When trigonal Ti6N (titanium nitride) in P-31m (+1.5% (0001) biaxial strain, out-of-plane dimension fixed) is calculated with DFT (r2SCAN), the lowest optical phonon at the zone centre (negative if imaginary) is 170.6 cm⁻¹.
When tetragonal intermetallic Sc5Co4Ni in P4/mmm (+0.8% [100] uniaxial strain) is calculated with DFT-PBEsol, the lowest optical phonon at the zone centre (negative if imaginary) is 65.15 cm⁻¹.
We ran DFT-PBEsol on YInO3 in Pnma and found that its lowest optical phonon at the zone centre (negative if imaginary) is 28.80 cm⁻¹.
When triclinic CH2N4 in P1 (P = 4 GPa) is calculated with r²SCAN+D3(BJ), the lowest optical phonon at the zone centre (negative if imaginary) is 144.5 cm⁻¹.
We ran MACE-MPA-0 (machine-learned potential) on V4Cr in R-3m (+0.75% shear strain between [11-20] and [0001]) and found that its lowest optical phonon at the zone centre (negative if imaginary) is 213.2 cm⁻¹.
We ran DFT (r2SCAN) on rhombohedral In3Al2Sb2As3 in R3m (+1% [1-100] uniaxial strain) and found that its lowest optical phonon at the zone centre (negative if imaginary) is 30.52 cm⁻¹.
When Hf5Mg in P4/mmm is calculated with HISS, the lowest optical phonon at the zone centre (negative if imaginary) is 60.21 cm⁻¹.
When orthorhombic Zn2Cd3SSe4 in Imm2 (+1.5% (001) biaxial strain, out-of-plane dimension fixed) is calculated with hybrid DFT (HSE06), the lowest optical phonon at the zone centre (negative if imaginary) is 41.91 cm⁻¹.